Calculated properties

## SnCs₂BrI₃(100) surface (Immm, #71), film thickness 14.4 Å
HISS results
ionization potential: 5.06 eV

## Nb₃Ta₂Zr (P4/mmm, #123)
AM05 results
computed bandgap: 0.00 eV

## Mn₆SiGe₃ (R3m, #160)
r²SCAN results
magnetization M: 1.58 μB/atom

## RaMn2O3 (C2/m), neutral F interstitial, 36-atom cell
r²SCAN+rVV10 results
net spin magnetization integrated over the cell: 1 μB
largest on-site spin moment: 4.216 μB

## Al₆BeP₂As₅ (C2, #5), pair in the far arrangement
MS1 results
computed width of the largest electronic gap close to EF: 1.652 eV
computed HOMO-LUMO energy gap ΔEHL: 0.000 eV

## Ga₄BaO₇ (P6₃/m, #176)
HISS results
effective mass of electrons: 0.35 m0

## beryllium oxide (BeO) (P6₃/m, #176), (0001) surface plane, film thickness 5.5 Å
PBEsol results
specific surface energy: 1.29 J/m^2

## Ga₃Y₇N₂ (P2/m, #10), Hg_Ga defect (12-fold site), sublattice concentration 1/6
HSE06 results
substitution energy E_sub: 0.07 eV

## Pt₅RhTa₆ (Immm, #71), Pt_Ta⁰ defect (next to 6 Pt, 2 Rh and 4 Ta), cell size N_atoms = 36
HSE06 results
average DOS within approximately ±0.4 eV of the Fermi level: 0.450 states/eV per atom

## PdHf₄ (I4/mmm, #139), Nb_Hf defect (13-fold site), sublattice concentration 1/20
r²SCAN results
unit cell dimension a: 3.186 Å
unit-cell edge length c: 20.08 Å
mean dopant–neighbour distance over the 13 closest atoms: 3.086 Å
lattice volume change on a per-atom basis: -0.749 %

## IrBa₃O₇(100) surface (P4/mbm, #127), film thickness 11.6 Å
r²SCAN results
specific surface energy: 0.43 J/m^2

## Al₃AgTi₂(112̄0) surface (P3m1, #156), film thickness 5.8 Å
HSE12s results
computed bandgap: 0.00 eV